First-principles data

crystal, space group, system, theory, remark, result
LaNbSi3, P63/mmc, "Sr substituting for La, 1 in 6", BEEF-vdW, doubtful: it includes the strain energy of another functional's geometry, substitution energy 1.30 eV
(001)-oriented scheelite-type RbO₄I surface, -, 6.5-Å-thick slab, BLYP, -, electron affinity 4.47 eV